Computed values

r2SCAN predicts that anatase hafnia (remark: doubtful: it includes the strain energy of another functional's geometry) has an energy difference ΔE with respect to the fluorite structure of -67.09 meV atom⁻¹.